{"formula": "cubic diamond (carbon)", "case": "substitutional silver, charge +2, spin 1/2, about C3v symmetry, nucleus: C with 4 C at 1.52 to 1.54 Å, 5.45 Å from the atom with the most spin, mean of 3 alike", "xc": "DFT-HSE06", "smallest-magnitude principal component of the carbon-13 HFC tensor [MHz]": 4.53, "A(¹³C) principal value (second largest in magnitude) [MHz]": 4.68, "principal ¹³C hyperfine coupling constant of largest magnitude [MHz]": 7.53, "core contribution to A_iso(¹³C) [MHz]": -0.82}